Calculated properties

| formula | symmetry | case | functional | result | expt. |
|---|---|---|---|---|---|
| TaLiO3 | R-3c | - | PBEsol | D_calc 7.389 g/cm3; average distance from each atom to its closest neighbor 1.968 Å; lattice constant a 5.184 Å; c 13.67 Å; mean Li–neighbor distance (3 nearest neighbors) 1.965 Å | a = 5.22, c = 13.763 Å (trigonal); TaLiO3 (3m, R3c): density = 7.45 g/cm³ (single crystal) |
| WMoTa2CN | Pm | superlattice with 1/1 periodicity | r2SCAN | D_calc 14.22 g/cm3; average distance from each atom to its closest neighbor 2.135 Å; lattice constant a 4.756 Å; b 3.069 Å; c 5.343 Å; β (conventional cell) 90.03 deg | - |
| ordered PbS0.5Se0.5 | Pmn21 | - | rVV10 | D_calc 7.538 g/cm3; average distance from each atom to its closest neighbor 3.020 Å; lattice constant a 4.340 Å; b 12.30 Å; c 4.338 Å; mean Pb–neighbor distance (3 nearest neighbors) 3.046 Å | - |
| Cd2ZnMgTe4 | P-4m2 | superlattice with 2/2 periodicity | PBEsol | D_calc 5.293 g/cm3; average distance from each atom to its closest neighbor 2.740 Å; lattice constant a 4.498 Å; c 25.59 Å; mean Mg–neighbor distance (4 nearest neighbors) 2.775 Å; mean Zn–neighbor distance (4 nearest neighbors) 2.662 Å | - |
| GaIn3TeSeS2 | P3m1 | superlattice with 1/1 periodicity | r2SCAN+D3(BJ) | D_calc 5.034 g/cm3; average distance from each atom to its closest neighbor 2.585 Å; lattice constant a 3.961 Å; c 16.62 Å; mean Se–neighbor distance (3 nearest neighbors) 2.626 Å; mean Te–neighbor distance (3 nearest neighbors) 2.633 Å | - |
| NbTaSc2O8 | Pmma | superlattice with 2/2 periodicity | PBE | D_calc 5.595 g/cm3; average distance from each atom to its closest neighbor 2.010 Å; lattice constant a 6.931 Å; b 3.136 Å; c 13.43 Å; mean Ta–neighbor distance (6 nearest neighbors) 2.012 Å | - |
| ordered Mg0.5Zn0.5O | P3m1 | superlattice with 4/4 periodicity | PBE | D_calc 4.112 g/cm3; average distance from each atom to its closest neighbor 1.996 Å; lattice constant a 3.297 Å; c 20.88 Å; mean Zn–neighbor distance (4 nearest neighbors) 2.007 Å; mean Mg–neighbor distance (4 nearest neighbors) 1.992 Å | - |
| ordered GaSb0.5As0.5 | P-4m2 | superlattice with 2/2 periodicity | PBEsol | D_calc 5.461 g/cm3; average distance from each atom to its closest neighbor 2.536 Å; lattice constant a 4.173 Å; c 11.74 Å; mean Sb–neighbor distance (4 nearest neighbors) 2.613 Å; mean As–neighbor distance (4 nearest neighbors) 2.492 Å | - |
| PbCdCs2F6 | R-3m | superlattice with 2/2 periodicity | PBEsol | D_calc 5.829 g/cm3; average distance from each atom to its closest neighbor 2.465 Å; lattice constant a 6.540 Å; c 32.27 Å; mean Pb–neighbor distance (6 nearest neighbors) 2.398 Å; mean Cd–neighbor distance (6 nearest neighbors) 2.240 Å | - |
| AlGaN2 | P3m1 | 3 + 3 superlattice | PBEsol | D_calc 4.744 g/cm3; average distance from each atom to its closest neighbor 1.912 Å; lattice constant a 3.147 Å; c 15.27 Å; mean Ga–neighbor distance (4 nearest neighbors) 1.937 Å; mean Al–neighbor distance (4 nearest neighbors) 1.905 Å | - |
| RhCo | P4/mmm | superlattice with 3/3 periodicity | PBE | D_calc 10.69 g/cm3; average distance from each atom to its closest neighbor 2.543 Å; lattice constant a 2.658 Å; c 10.68 Å; mean Co–neighbor distance (12 nearest neighbors) 2.560 Å; mean Rh–neighbor distance (12 nearest neighbors) 2.667 Å | - |
| W2ZrHfN4 | P-6m2 | superlattice with 1/1 periodicity | PBEsol | D_calc 13.24 g/cm3; average distance from each atom to its closest neighbor 2.191 Å; lattice constant a 2.925 Å; c 11.74 Å; mean Hf–neighbor distance (6 nearest neighbors) 2.314 Å; mean Zr–neighbor distance (6 nearest neighbors) 2.354 Å | - |